First-principles data

We ran rSCAN on Ti4CN (I-4m2) (-0.5% biaxial strain in the (001) plane) and found that its average DOS within approximately ±0.2 eV of the Fermi level is 0.472 states/eV per atom, its strain energy Es is 0.988 meV per atom and its average in-plane stress (tensile positive) is -2.354 GPa.